First-principles data

* GaSiO3 (P-31m): PBEsol (remark: without LO-TO splitting) highest zone-center phonon frequency 797 cm⁻¹
* CaH₄O₂Br₂ (C2/m): r2SCAN (remark: without LO-TO splitting) highest zone-center phonon frequency 3626 cm⁻¹